* amorphous InGaZnO4 with a low mass density of 4.75 g cm⁻³, Ga atom (neighbours O at 1.84, 1.86, 1.91 and 1.94 Å; nearest metal Ga at 2.81 Å; 3.99 Å from the defect) at an O vacancy (charge +1; the missing O was bonded to 1 Ga and 2 Zn; nearest metals Ga at 1.8 Å, Zn at 2.6 Å, Zn at 2.8 Å, In at 3.0 Å and Ga at 3.7 Å): DFT (r2SCAN) (remark: not checked against measurements; a learned potential made the glass; this method's Ga and In couplings were 30 to 70% too small in two measured radicals; the isotropic part lacks core polarization; this form is never the stable one in HSE06) Ga-69 isotropic HFCC 33.4 MHz, principal value of A(⁶⁹Ga) with the smallest magnitude 32.1 MHz, intermediate-magnitude principal value of the ⁶⁹Ga hyperfine tensor 33.2 MHz, ⁶⁹Ga hyperfine principal value (largest in magnitude) 35.0 MHz
* amorphous SiO2 surface bearing 4.1 OH groups per nm², MoO2Cl2 adsorbed on a full inhibitor layer of CF3COOH (bound by CF3COOH + OH* → C2O2F3* + H2O; 3.4 per nm²), A = 1.45 nm² per cell: transition-state theory on r2SCAN+rVV10 (remark: not checked against measurements; one patch of a glass that a learned potential made; the slab has a lower form; with estimated vibrations) common logarithm of k_des in s⁻¹ for the molecularly adsorbed species leaving intact at 250 °C 12.7